Within DFT-PBEsol, NbC<sub>2</sub> in P6/mmm (remark: without LO-TO splitting) is found to have a highest-frequency Γ mode without LO–TO splitting of 467 cm-1.

HfTi3Ge2Si6 in P2 was studied in MACE-MPA-0 (machine-learned potential) (remark: without LO-TO splitting), where its highest-frequency Γ mode without LO–TO splitting equals 337 cm-1.